[DFT (PBEsol)] ordered SnS0.5Te0.5 (space group Pm): unit-cell edge length a = 4.445 Å, b-axis length = 4.232 Å, c lattice constant = 6.206 Å, D_calc = 5.684 g/cm^3, average nearest-neighbor distance = 2.759 Å, β (conventional cell) = 96.45 deg
[DFT (PBE)] Cu2InGaO4 (space group P-3m1): cell volume per atom = 13.0 Å³ per atom
[DFT-LDA] In3Al2BN6 (space group Cm): calculated energy gap = 1.04 eV
[DFT (PBEsol)] Cu2GeTe3 (space group Imm2), biaxial ε∥ = -2%, (100) plane: mean density of states in a window of roughly ±0.2 eV centred on EF = 0.203 states/eV per atom, strain energy = 5.852 meV/atom, average in-plane stress (tensile positive) = -1.705 GPa